DFT results

Q: What does PBEsol ΔSCF on HSE06 geometries give for a Si atom (bonded to 4 O at 1.62 to 1.63 Å; 1.8 Å from the defect's centre; 4.2 Å into the amorphous Si4O5N2 from the interface) at an N vacancy (charge 0; spin moment 1 μB; 3.0 Å into the amorphous Si4O5N2 from the interface) in a stack of Si(001) with an overlayer of Si₄O₅N₂ (remark: atoms' shifts narrowly missed their lab check; one small model of the interface; atoms move off their sites; the frozen core made Si's shifts 12% too large in test molecules; includes this model's interface dipole)?
A: The Si 2p ΔBE (initial-state part, ref. mean BE inside the Si without the defect) is 1.22 eV and the final-state shift ΔEFS(Si 2p) from the mean line inside defect-free Si is 2.07 eV.